amorphous Ga-Zn-O with Ga:Zn = 5:1, Ga atom (with a share of the trapped electrons; neighbours O at 1.85, 1.97 and 2.01 Å; nearest metal Ga at 2.51 Å; 1.44 Å from the defect) at an O vacancy (charge 0; the missing O was bonded to 3 Ga; nearest metals Ga at 1.3 Å, Ga at 1.4 Å, Ga at 3.0 Å, Ga at 3.2 Å and Ga at 3.5 Å); DFT-r2SCAN (remark: such values missed their lab check; a learned potential made the glass; includes a lasting rearrangement of the glass); C_Q(⁷¹Ga) 26.7 MHz; η (EFG) 0.81
amorphous Ga-Zn oxide (Ga:Zn = 2:1), Ga atom (bonded to 4 O at 1.80 to 1.92 Å), defect-free, quenched sample 6; HSE06 on r2SCAN geometries (remark: such values missed their lab check; a learned potential made the glass); C_Q(⁷¹Ga) -24.5 MHz